Computed values

harmonic transition-state theory on rev-vdW-DF2 run on reaction Ru(cod)(CO)3* → Ru(cyclo[CCH2CH2CHCHCH2CH2CH])(CO)3* + H* on Ru(0001), cod: 1,5-cyclooctadiene (remark: this method missed its lab check on barriers) finished: log10 of the reaction probability per gas-surface collision at 300 °C = 0.0
RPBE ΔSCF on r²SCAN+rVV10 geometries run on Ir(111) surface with a 1/4 ML (2×2) oxygen overlayer in fcc hollow sites, S atom (bonded to C, and to Ir of the surface) of intact adsorbed COS, coverage 0.98 per nm² (remark: not checked against measurements; at best metastable, as a reacted form is lower) finished: ΔEB(S 2p3/2) relative to C-bonded S in COS gas with the surface's pre-adsorption work function added = -3.81 eV
r²SCAN with semicore states run on amorphous InGaZnO4 of low density (4.75 g/cm³), O atom (bonded to 2 In and 1 Zn at 1.90 to 2.09 Å), defect-free, quenched sample 7 (remark: such values missed their lab check; a learned potential made the glass) finished: C_Q(¹⁷O) = 4.84 MHz
ωB97M-V//ωB97X-D3(BJ) run on gas-phase ion-pair dissociation e⁻ + SbH₂Br → SbH₂⁺ + Br⁻ + e⁻ (remark: not checked against measurements) finished: thermochemical threshold at 0 K = 8.00 eV
r²SCAN+rVV10 run on NH₃ on F-functionalized α-cristobalite SiO₂(101) (4.9 F per nm²), coverage 0.61 per nm², intact finished: net atoms-in-molecules (Bader) charge on the adsorbate = 0.02 e, adsorption-induced vacuum level shift = -0.31 eV
r²SCAN-D4//PBE0-D3(BJ) run on gas-phase reaction BH2(NEt2) → BH2(NHEt) + C2H4 (remark: not checked against measurements) finished: ΔH_rxn at 298 K = 81.5 kJ/mol
DFT-r2SCAN run on ordinary Zn–O bond in the vicinity of the interface of amorphous HfO₂ on amorphous InGaZn₄O₇, 0.2 Å into the amorphous HfO2 from interface 1, total charge 0, reaction: among the atoms of Zn-O + HF, a step that breaks Zn-O, Zn-O, Hf-O, Hf-F, Hf-O, Hf-O, Hf-F, Hf-O and O-H and forms Ga-O, Hf-O, Hf-O, Hf-O, Hf-F, Hf-F and O-H (remark: one path at one site in one model; a more direct path may be much lower; not checked against measurements) finished: forward activation energy = 1.60 eV, reverse reaction barrier = 1.23 eV
HISS run on interstitial O₂ molecule in amorphous In-Ga-Zn oxide (In:Ga:Zn = 1:3:6), at a site beside a void where it rests at charge 0 as a triplet O2 molecule, with O bonded to Zn at 2.32 Å, and O bonded to no metal (remark: a learned potential made the glass; not checked against measurements, and a related check on crystals missed; one site in one model; includes a lasting rearrangement of the glass) finished: transition level (0/2-) below Ec = 1.41 eV, double acceptor level (1-/2-) below Ec = 1.12 eV
ωB97M-V//ωB97X-D3(BJ) run on electron-induced loss of a singly charged fluorine cation from gas-phase TaF₅(NH₃) leaving neutral TaF₄(NH₃) and 2 free electrons (remark: not checked against measurements) finished: thermochemical threshold at 0 K = 23.72 eV
DFT-HSE06 run on V_Si near the fully strained Si₀.₇₅Ge₀.₂₅/Si(001) heterointerface, 7.6 Å into the Si0.75Ge0.25 from interface 1, at a site bonded to 1 Ge + 3 Si (remark: one site in one model; this method missed its lab check) finished: ET,vert(0→-1) − EV(Si₀.₇₅Ge₀.₂₅) = 0.72 eV, relaxation energy after the vertical transition from charge 0 to -1 = 0.15 eV, ET,vert(-1→0) − EV(Si₀.₇₅Ge₀.₂₅) = 0.38 eV, relaxation energy after the vertical transition from charge -1 to 0 = 0.19 eV, configuration coordinate displacement ΔQ for the 0/-1 transition = 3.3 amu^½ Å
LAK on r²SCAN geometries run on monoclinic β polymorph of Ga₂O₃ (C2/m) with Ga-site Hf doping (site fraction 8.33%, dopant density 3.2×10²¹/cm³), periodic array of neutral dopants, site beside 6 O, at the undoped r2SCAN lattice, no spin-orbit coupling (remark: not checked against measurements) finished: Fermi energy measured from the bottom of the conduction band in the dopant-free host with as many added electrons and a uniform neutralizing background = 1.889 eV
DFT-r2SCAN run on amorphous In-Ga-Zn oxide (In:Ga:Zn = 5:1:3), O atom (of those within 4 Å) whose 1s level changes most at interstitial H (charge -1) (remark: such values missed their lab check; a learned potential made the glass; some sites include a lasting rearrangement of the glass; most sites probably have a lower form) finished: mean abs(C_Q) of ¹⁷O over 16 sites = 3.27 MHz, unsigned ¹⁷O QCC (C_Q), min. over 16 sites = 0.83 MHz, maximum magnitude of the ¹⁷O quadrupolar coupling constant C_Q over 16 sites = 5.75 MHz, variability (1 SD) in the magnitude of the ¹⁷O QCC (C_Q) across 16 sites = 1.69 MHz, mean magnitude of the ¹⁷O quadrupolar coupling constant C_Q over the 3 sites coordinated by 2 In and 2 Zn = 2.13 MHz, size of the quadrupole coupling C_Q of ¹⁷O (mean over the 3 sites where it's bonded to 4 In) = 2.40 MHz